First-principles data

Task: estimate the PBE+D3(BJ) result for Mo1 Re1 S4 [P6̄m2].
Answer: crystallographic density Dx 6.682 g/cc, avg. NN distance rNN 2.399 angstrom, cell length a 3.140 angstrom, length of lattice vector c 11.95 angstrom and average nearest-neighbor distance at the 3-coordinate S site 2.399 angstrom

Q: What does DFT-r2SCAN give for Hf1 Si4 V2 Zr1 [Pmm2]?
A: The crystallographic density Dx is 6.430 g/cc, the avg. NN distance rNN is 2.531 angstrom, the cell length a is 3.551 angstrom, the b is 7.317 angstrom, the length of lattice vector c is 4.810 angstrom and the average nearest-neighbor distance at the 10-coordinate V site is 2.692 angstrom.

Q: What does DFT-PBE give for Cu1 Ir1 [P6̄m2]?
A: The crystallographic density Dx is 15.71 g/cc, the avg. NN distance rNN is 2.667 angstrom, the cell length a is 2.681 angstrom, the length of lattice vector c is 4.344 angstrom and the average nearest-neighbor distance at the 12-coordinate Ir site is 2.674 angstrom.

Task: estimate the DFT-PBEsol result for Ba1 O3 Sn1 [R3̄c].
Answer: crystallographic density Dx 7.201 g/cc, avg. NN distance rNN 2.230 angstrom, cell length a 5.831 angstrom, length of lattice vector c 14.28 angstrom and minimum Sn–neighbor distance d_min 2.062 angstrom
In the lab, Ba1 O3 Sn1 (cubic, Pm-3m) shows a density of 7.24 g/cm³ (298 K).

Task: estimate the DFT-PBE result for Hf1 Si4 Ta3 [Pm].
Answer: crystallographic density Dx 10.90 g/cc, avg. NN distance rNN 2.531 angstrom, cell length a 5.055 angstrom, b 3.827 angstrom, length of lattice vector c 6.563 angstrom and conventional unit cell angle β 90.55 °

Task: estimate the DFT-r2SCAN result for pyrochlore La2Ti2O7 [Fd-3m] (+1.5% uniaxial strain along [110]).
Answer: crystallographic density Dx 5.648 g/cc, avg. NN distance rNN 2.065 angstrom, minimum first-shell coordination distance d_min of Ti 1.985 angstrom, maximum distance from Ti to its first-shell neighbors 2.019 angstrom and mean transverse strain ε_trans -0.415 %
As measured, unstrained La2Ti2O7 (P21) has a density of 5.6 g/cm³.

Q: What does DFT-PBE give for Ba1 Cd1 O1 Se1 [Cmcm]?
A: The crystallographic density Dx is 5.977 g/cc, the avg. NN distance rNN is 2.505 angstrom, the cell length a is 4.273 angstrom, the b is 13.92 angstrom, the length of lattice vector c is 6.441 angstrom and the average nearest-neighbor distance at the 2-coordinate Cd site is 2.223 angstrom.

Task: estimate the DFT-PBE result for Mg1 Ni1 [Pm3̄m].
Answer: crystallographic density Dx 4.868 g/cc, avg. NN distance rNN 2.640 angstrom, cell length a 3.048 angstrom and average nearest-neighbor distance at the 8-coordinate Mg site 2.640 angstrom

Q: What does DFT-PBEsol give for rock salt PbSe [Fm3̄m] (+0.8% uniaxial strain along [110])?
A: The crystallographic density Dx is 8.336 g/cc, the avg. NN distance rNN is 3.051 angstrom, the minimum first-shell coordination distance d_min of Se is 3.051 angstrom, the maximum distance from Se to its first-shell neighbors is 3.057 angstrom and the mean transverse strain ε_trans is -0.257 %.
In experiments on unstrained PbSe (clausthalite, cubic, Fm-3m), the density is 8.1 g/cm³ (single crystal).

Q: What does DFT-PBEsol give for Ag1 Ge1 Hf1 [I4/mmm]?
A: The crystallographic density Dx is 11.32 g/cc, the avg. NN distance rNN is 2.688 angstrom, the cell length a is 3.844 angstrom, the length of lattice vector c is 14.26 angstrom and the average nearest-neighbor distance at the 12-coordinate Ag site is 2.871 angstrom.

Task: estimate the PBE+D3(BJ) result for In1 Sb1 Se3 [R3m].
Answer: crystallographic density Dx 6.117 g/cc, avg. NN distance rNN 2.769 angstrom, cell length a 4.011 angstrom, length of lattice vector c 27.68 angstrom and average nearest-neighbor distance at the 6-coordinate In site 2.799 angstrom
Experiment gives In1 Sb1 Se3 (α, orthorhombic) a density of 6.07 g/cm³.

Task: estimate the rev-vdW-DF2 result for Ga1 Ge2 Sb1 Se5 [P3m1].
Answer: crystallographic density Dx 5.732 g/cc, avg. NN distance rNN 2.736 angstrom, cell length a 3.936 angstrom, length of lattice vector c 15.79 angstrom and average distance from the Se site to its first coordination shell 2.800 angstrom

Task: estimate the DFT-r2SCAN result for Cd2 Mg3 Se2 Te3 [Cm].
Answer: crystallographic density Dx 4.436 g/cc, avg. NN distance rNN 2.664 angstrom, cell length a 14.82 angstrom, b 4.472 angstrom, length of lattice vector c 10.92 angstrom and conventional unit cell angle β 119.8 °

Task: estimate the DFT-PBE result for Cd1 Co4 O8 Zn1 [F4̄3m].
Answer: crystallographic density Dx 6.269 g/cc, avg. NN distance rNN 1.948 angstrom, cell length a 8.310 angstrom and average nearest-neighbor distance at the 4-coordinate Zn site 2.020 angstrom

Task: estimate the DFT-PBE result for O1 Te1 V1 [Cmmm].
Answer: crystallographic density Dx 6.420 g/cc, avg. NN distance rNN 2.207 angstrom, cell length a 6.418 angstrom, b 10.07 angstrom, length of lattice vector c 3.115 angstrom and average distance from the V site to its first coordination shell 1.987 angstrom

Task: estimate the DFT-PBE result for BaWGe [P4/nmm].
Answer: crystallographic density Dx 7.388 g/cc, avg. NN distance rNN 2.847 angstrom, cell length a 3.956 angstrom, length of lattice vector c 11.31 angstrom and average nearest-neighbor distance at the 4-coordinate W site 2.664 angstrom

Q: What does DFT-PBE give for In4Ga3ScN8 [Pm]?
A: The crystallographic density Dx is 6.010 g/cc, the avg. NN distance rNN is 2.038 angstrom, the cell length a is 5.947 angstrom, the b is 3.435 angstrom, the length of lattice vector c is 11.16 angstrom and the conventional unit cell angle β is 90.05 °.

Task: estimate the DFT-PBE result for In3GaP4 [P-43m] (-3% uniaxial strain along [110]).
Answer: crystallographic density Dx 4.545 g/cc, avg. NN distance rNN 2.460 angstrom, minimum first-shell coordination distance d_min of P 2.398 angstrom, maximum distance from P to its first-shell neighbors 2.566 angstrom and mean transverse strain ε_trans 0.762 %

Q: What does DFT-PBE give for Ag1 H2 Li1 [Pmn2₁]?
A: The crystallographic density Dx is 4.541 g/cc, the avg. NN distance rNN is 1.864 angstrom, the cell length a is 3.157 angstrom, the b is 5.367 angstrom, the length of lattice vector c is 5.042 angstrom and the average distance from the H site to its first coordination shell is 1.873 angstrom.

Q: What does DFT (LDA) give for Hf1 O6 Pb1 Sr2 [I4/m]?
A: The crystallographic density Dx is 8.012 g/cc, the avg. NN distance rNN is 2.155 angstrom, the cell length a is 5.716 angstrom, the length of lattice vector c is 8.333 angstrom and the average nearest-neighbor distance at the 6-coordinate Pb site is 2.133 angstrom.

Q: What does DFT-PBE give for Cr2 K1 O6 Y1 [P4/mmm]?
A: The crystallographic density Dx is 4.950 g/cc, the avg. NN distance rNN is 2.038 angstrom, the cell length a is 3.855 angstrom, the length of lattice vector c is 7.404 angstrom and the average nearest-neighbor distance at the 12-coordinate K site is 2.797 angstrom.

Q: What does DFT-PBEsol give for Li2VNbS6 [R-3]?
A: The crystallographic density Dx is 3.388 g/cc, the avg. NN distance rNN is 2.352 angstrom, the cell length a is 6.118 angstrom, the length of lattice vector c is 15.88 angstrom and the average nearest-neighbor distance at the 6-coordinate V site is 2.312 angstrom.

Task: estimate the DFT-PBEsol result for O6 Sn1 Sr2 Ti1 [I4/m].
Answer: crystallographic density Dx 5.806 g/cc, avg. NN distance rNN 2.092 angstrom, cell length a 5.585 angstrom, length of lattice vector c 8.030 angstrom and average nearest-neighbor distance at the 6-coordinate Sn site 2.054 angstrom

Q: What does DFT-PBEsol give for Cl6 Cu1 K1 W1 [F4̄3m]?
A: The crystallographic density Dx is 3.915 g/cc, the avg. NN distance rNN is 2.553 angstrom, the cell length a is 9.461 angstrom and the average nearest-neighbor distance at the 12-coordinate Cu site is 3.345 angstrom.